Computed values

[HSE06 hybrid DFT] an O vacancy near the interface of Al2SiO5 on GaN(0001), 0.8 Å into the amorphous Al2SiO5 from interface 1, the Ga face, (0001), of GaN against Al2SiO5, at a site bonded to 2 Al + 1 Ga (remark: one site in one model; this method missed its lab check; includes rebonding): vertical transition level relative to the valence band maximum of GaN, q = +1 → 0 = 3.74 eV, E_rel (q: +1 → 0, after the vertical transition) = 1.01 eV, vertical transition level relative to the valence band maximum of GaN, q = 0 → +1 = 1.29 eV, E_rel (q: 0 → +1, after the vertical transition) = 1.44 eV, 1D configuration coordinate offset ΔQ, charge states +1/0 = 8.8 amu^½ Å
[HSE06 hybrid DFT] vacant N site near the boundary between SiO2 and GaN(1-100), 0.5 Å into the GaN from interface 1, at a site bonded to 3 Ga + 1 Si (remark: one site in one model; includes a wider rearrangement of the stack; the carrier is trapped on other atoms nearby; this method missed its lab check; includes rebonding): vertical transition level relative to the valence band maximum of GaN, q = 0 → +1 = 1.76 eV, E_rel (q: 0 → +1, after the vertical transition) = 1.17 eV, 1D configuration coordinate offset ΔQ, charge states +1/0 = 4.4 amu^½ Å
[HSE06 hybrid DFT] single nitrogen vacancy near the interface of fully strained Al0.5Ga0.5N on (0001)-oriented GaN, 3.5 Å into the Al0.5Ga0.5N from interface 1, the Ga face, (0001), of GaN against Al0.5Ga0.5N, at a site bonded to 2 Al + 2 Ga (remark: one site in one model; one charge is only metastable; this method missed its lab check): vertical transition level relative to the valence band maximum of GaN, q = -1 → 0 = 2.80 eV, E_rel (q: -1 → 0, after the vertical transition) = 0.78 eV, 1D configuration coordinate offset ΔQ, charge states 0/-1 = 3.2 amu^½ Å
[HSE06 hybrid DFT] single aluminum vacancy near the interface of fully strained Al0.25Ga0.75N on (0001)-oriented GaN, 1.6 Å into the Al0.25Ga0.75N from interface 1, the Ga face, (0001), of GaN against Al0.25Ga0.75N, at a site bonded to 4 N (remark: one site in one model; the defect moves or rebonds away from this site; this method missed its lab check; includes rebonding): vertical transition level relative to the valence band maximum of GaN, q = +4 → +3 = 0.78 eV, E_rel (q: +4 → +3, after the vertical transition) = 0.75 eV, 1D configuration coordinate offset ΔQ, charge states +4/+3 = 15.3 amu^½ Å
[HSE06 hybrid DFT] vacant N site near the boundary between Si3N4 and GaN(1-100), 1.6 Å into the GaN from interface 2, at a site bonded to 4 Ga (remark: one site in one model; a metastable level; not converged with the cell's size; this method missed its lab check): vertical transition level relative to the valence band maximum of GaN, q = +3 → +2 = 1.90 eV, E_rel (q: +3 → +2, after the vertical transition) = 1.04 eV, 1D configuration coordinate offset ΔQ, charge states +3/+2 = 4.3 amu^½ Å